Calculated properties

[DFT-PBE] α-Zn3P2: mean electron mass = 0.14 electron masses
[PET-MAD-S 1.6+D3(BJ) (machine-learned potential)] ordered Ba0.25Sr0.75F2 (R-3m, No. 166), -0.5% biaxial strain in the (0001) plane: energy relative to the unstrained cell = 0.313 meV/atom, mean in-plane stress, positive in tension = -0.587 GPa